Calculated properties

## MgRu3Sb3 (P2/m, #10)
r2SCAN+rVV10 results
density: 9.21 g/cm³
energy above competing phases: 91 meV/atom
cohesive energy: 4.51 eV/atom
states at Fermi level: 0.26 per eV per atom

## Mo3Bi (P4/nmm, #129)
r2SCAN+rVV10 results
density: 10.49 g/cm³
energy above competing phases: 38 meV/atom
cohesive energy: 5.10 eV/atom
states at Fermi level: 0.55 per eV per atom

## K2O (Pnma, #62)
DFT-r2SCAN results
density: 2.64 g/cm³
energy above competing phases: 28 meV/atom
cohesive energy: 2.65 eV/atom
lab value: K2O (Fm-3m): cohesive energy 789 kJ/mol (atomization enthalpy from thermochemical formation enthalpies); K2O (phase not stated): density 2.32 g/cm³ (293 K, cubic)

## (N3S4)(NO3) (P2_1/c, #14)
rev-vdW-DF2 results
density: 2.19 g/cm³

## Be3Bi2P4 (C2/m, #12)
r2SCAN+rVV10 results
density: 5.24 g/cm³
energy above competing phases: 97 meV/atom
cohesive energy: 3.63 eV/atom

## BaMn3Se4 (Cmcm)
DFT-r2SCAN results
density: 5.30 g/cm³
energy above competing phases: 105 meV/atom
cohesive energy: 3.94 eV/atom

## CaPb(BO3)2 (R-3, #148)
DFT-r2SCAN results
density: 5.20 g/cm³
energy above competing phases: -11 meV/atom
cohesive energy: 5.79 eV/atom

## CuSnOF7 (P-1, #2)
r2SCAN+rVV10 results
density: 4.51 g/cm³
energy above competing phases: 20 meV/atom
cohesive energy: 3.67 eV/atom
states at Fermi level: 0.35 per eV per atom

## CrWN2 (Amm2)
DFT-r2SCAN results
density: 10.77 g/cm³
cohesive energy: 5.88 eV/atom

## LiBaSr2Sc2GaAs2O5 (I-4m2, #119)
DFT-r2SCAN results
density: 5.02 g/cm³
energy above competing phases: -13 meV/atom
cohesive energy: 5.35 eV/atom

## NbFe2Rh3 (P4/mmm, #123)
DFT-r2SCAN results
density: 10.29 g/cm³
energy above competing phases: 56 meV/atom
cohesive energy: 5.68 eV/atom
states at Fermi level: 0.66 per eV per atom

## RuWO6 (P-1, #2)
r2SCAN+rVV10 results
density: 6.87 g/cm³
energy above competing phases: 157 meV/atom
cohesive energy: 5.51 eV/atom
states at Fermi level: 0.18 per eV per atom

## LaNiB (Pnma)
DFT-r2SCAN results
density: 6.74 g/cm³
energy above competing phases: 77 meV/atom
cohesive energy: 5.28 eV/atom
states at Fermi level: 0.49 per eV per atom

## CuNbO4 (P21/c)
DFT-r2SCAN results
density: 4.78 g/cm³
energy above competing phases: 68 meV/atom
cohesive energy: 5.49 eV/atom

## CuAsTeSe (P3m1)
r2SCAN+rVV10 results
density: 6.20 g/cm³
energy above competing phases: 96 meV/atom
cohesive energy: 3.12 eV/atom

## Sc3ZrN (P21/m)
DFT-r2SCAN results
density: 4.14 g/cm³
energy above competing phases: 97 meV/atom
cohesive energy: 5.30 eV/atom
states at Fermi level: 0.80 per eV per atom

## Mn2Pt2AlSi (P2_1/m, #11)
DFT-r2SCAN results
density: 10.35 g/cm³
energy above competing phases: 25 meV/atom
cohesive energy: 5.08 eV/atom
states at Fermi level: 0.33 per eV per atom

## Be4Si2BPN8 (P1, #1)
DFT-r2SCAN results
density: 3.27 g/cm³
energy above competing phases: 53 meV/atom
cohesive energy: 5.78 eV/atom

## Ca3Sn3O4 (R-3m)
DFT-r2SCAN results
density: 4.99 g/cm³
cohesive energy: 4.83 eV/atom
states at Fermi level: 0.209 per eV per atom

## OsV2O6 (P-421m)
DFT-r2SCAN results
density: 7.10 g/cm³
energy above competing phases: 14 meV/atom
cohesive energy: 5.94 eV/atom
states at Fermi level: 0.12 per eV per atom

## Ir2Si3 (Pnma, #62)
DFT-r2SCAN results
density: 10.73 g/cm³
energy above competing phases: 60 meV/atom
cohesive energy: 6.28 eV/atom
states at Fermi level: 0.17 per eV per atom

## CuF3 (R-3)
r2SCAN+rVV10 results
density: 4.23 g/cm³
cohesive energy: 3.34 eV/atom

## Ti3C2 (C2/m, #12)
DFT-r2SCAN results
density: 4.59 g/cm³
cohesive energy: 6.76 eV/atom
states at Fermi level: 0.423 per eV per atom

## FeIrGa (C2/m, #12)
r2SCAN+rVV10 results
density: 13.16 g/cm³
energy above competing phases: 60 meV/atom
cohesive energy: 5.48 eV/atom
states at Fermi level: 0.47 per eV per atom

## CuIn2Ge2N5 (Pmmm, #47)
DFT-r2SCAN results
density: 6.49 g/cm³
energy above competing phases: 323 meV/atom
cohesive energy: 3.83 eV/atom
states at Fermi level: 0.16 per eV per atom

## Ni2MnGeO6 (R-3, #148)
r2SCAN+U results
density: 5.93 g/cm³
energy above competing phases: 13 meV/atom

## Cu3SiO5 (Cmmm, #65)
DFT-r2SCAN results
density: 4.63 g/cm³
energy above competing phases: 86 meV/atom
cohesive energy: 4.83 eV/atom

## ordered Ba0.6Ca0.4O (P-3m1, #164)
DFT-r2SCAN results
density: 5.36 g/cm³
energy above competing phases: 111 meV/atom
cohesive energy: 5.28 eV/atom

## Ga2NbO5 (P-1)
DFT-r2SCAN results
density: 5.28 g/cm³
energy above competing phases: 70 meV/atom
cohesive energy: 5.59 eV/atom

## CuZnV2O6 (P1, #1)
r2SCAN+U results
density: 5.35 g/cm³
energy above competing phases: 32 meV/atom

## SrYO2 (P2_1/m, #11)
DFT-r2SCAN results
density: 4.61 g/cm³
energy above competing phases: 72 meV/atom
cohesive energy: 6.00 eV/atom
states at Fermi level: 0.09 per eV per atom

## Fe6In7AlO21 (P63/m)
r2SCAN+U results
density: 6.10 g/cm³
energy above competing phases: 14 meV/atom